| Crystal | System | Method | Result |
|---|---|---|---|
| low-cristobalite SiO2(101) with 4.9 single silanol groups per nm², then 0.6 HF per nm² added | recoil ejection of SiF from the surface, COM kick to SiF along the outward normal, E_recoil = 27.94 eV, 3 Si-O bonds to slab, group's Si at depth 3.13 Å from topmost atom, A_cell = 1.63 nm², T = 0 K, one run | r2SCAN molecular dynamics | SiF displacement along the outward normal at t = 52.11 fs 3.52 Å; SiF displacement along the outward normal at t = 64.11 fs 4.01 Å; SiF displacement along the outward normal at t = 79.04 fs 4.53 Å; SiF displacement along the outward normal at t = 93.93 fs 5.00 Å; SiF displacement along the outward normal at t = 111.93 fs 5.52 Å |
| Si(100)-(2×1), with one OH and one H on each dimer, and every OH on the same side of the row, then modified (OH replaced by F: 3.4 per nm²) | recoil ejection of SiF from the surface, kick along the outward normal to the group SiF as a whole, which has 3 Si-Si bonds to the surface and whose Si lies 1.51 Å below the highest atom, 1.18 nm² cell at 0 K, one trajectory after a recoil of 8.666 eV | r2SCAN molecular dynamics | SiF displacement along the outward normal at t = 100.3 fs 3.51 Å; SiF displacement along the outward normal at t = 125.8 fs 4.00 Å; SiF displacement along the outward normal at t = 155.8 fs 4.50 Å |